DFT results

We ran PBEsol on tetragonal HfCuSi2 in P4/nmm and found that its total magnetic moment per atom is 0.00 Bohr magnetons per atom.

When tetragonal Ta7Fe17Ga8 in I4mm is calculated with r2SCAN, the total magnetic moment per atom is 0.07 Bohr magnetons per atom.